| compound | space group | method | remark | energy relative to the ordered P-6m2 structure [meV/atom] |
|---|---|---|---|---|
| hexagonal AsHfSbZr | No. 186 | AM05 | doubtful: it includes the strain energy of another functional's geometry | -0.663 |
| orthorhombic FHLa2S2 | No. 51 | HSE06 | - | 4.454 |
| LiSr2AgP2 | Pmmn | r²SCAN | - | -1.564 |
| AgAuIn4 | Pmma | MACE-MPA-0 (machine-learned potential) | doubtful: the cells may differ in a second way, such as a distortion that only some of them made, so their differences needn't come from the stated change | -15.82 |